* monoclinic hafnium dioxide (P2$_{1}$/c), Al on the Hf site neighboring Lu on the Hf site, charge -1, spin 1/2, about C1 symmetry, nucleus: Hf with 7 O at 2.03 to 2.28 Å, 3.72 Å from the atom with the most spin: PBEsol on HSE06 geometries (remark: this charge is never the stable one) net spin on the atom (in its Voronoi cell) 0.001 electrons
* 4H-SiC (P63mc), F on C's site next to vanadium (V, which isn't a vacancy) on Si's site, 4H polytype, charge +1, spin 3/2, on the hexagonal site of C and the quasi-cubic site of Si, about C1 symmetry, nucleus: Si with 4 C at 1.87 to 1.89 Å, 5.31 Å from the atom with the most spin: PBEsol on HSE06 geometries (remark: this charge is never the stable one; a state with opposed spins is lower; the ground state is unsure) net spin on the atom (in its Voronoi cell) 0.027 electrons
* hafnium zirconate (HfZrO$_{4}$) (Pc), Mg on the Hf site neighboring W on the Hf site, polar orthorhombic phase, Hf and Zr in alternate (001) planes, charge +1, spin 1/2, about C1 symmetry, nucleus: Hf with 7 O at 2.02 to 2.28 Å, 2.28 Å from the atom with the most spin: DD-PBE0 on HSE06 geometries net spin on the atom (in its Voronoi cell) -0.011 electrons
* elemental silicon (Si), substitutional Zn neighboring interstitial Co, charge -1, spin 1, about C3v symmetry, nucleus: Si with 4 Si at 2.36 to 2.39 Å and 1 Co at 2.78 Å, 2.78 Å from the atom with the most spin, mean of 3 alike: HSE06 hybrid DFT net spin on the atom (in its Voronoi cell) -0.006 electrons, net s spin on the atom (in its PAW sphere) 0.002 electrons, net p spin on the atom (in its PAW sphere) -0.005 electrons, net d spin on the atom (in its PAW sphere) 0.002 electrons